First-principles data

| crystal | space group | case | theory | remark | emission peak energy for radiative electron capture in charge state +3 [eV] |
|---|---|---|---|---|---|
| HfO2 | Pca21 | interstitial Mn | r²SCAN with HSE06 band edges | a lower state may be missing; such peaks were too low in GaN | 2.51 |
| polar orthorhombic zirconium(IV) oxide | - | iron interstitial (Feᵢ) | r²SCAN with HSE06 band edges | a lower state may be missing; such peaks were too low in GaN | 2.52 |